- Cd₃NiSc₄ in P4/mmm: DFT-r2SCAN net magnetization 0.0 μ_B/atom
- Na2TeO3 in P21/c: DFT-HSE06 net magnetization 0.0 μ_B/atom